DFT results

- Ga3AlAs2Sb2 [R3m], -1% uniaxial strain along [1-100]: GAM (remark: without LO-TO splitting) ω_max(Γ) 331 cm^-1
- RbN3 [P4/mmm]: r2SCAN meta-GGA lattice parameter along the a axis 3.740 Å, cell length c 5.572 Å, density 2.717 g/cm³, average nearest-neighbour interatomic distance 1.660 Å; vs experiment: RbN3 (I4/mcm): density = 2.79 g/cm³
- CO [P213]: HSE06 hybrid DFT computed smallest direct gap 7.828 eV
- Al2NiLi [#225], fixed LiPtAl2 cell: DFT (PBEsol) average DOS within approximately ±0.2 eV of the Fermi level 0.270 states/eV per atom, mean magnitude of the group velocity on the Fermi surface 8.974 10⁵ m/s, largest on-site spin moment 0.000 Bohr magnetons, direction-averaged Drude plasma frequency 6.580 eV, direction-averaged ρλ 10.57 10⁻¹⁶ Ω m²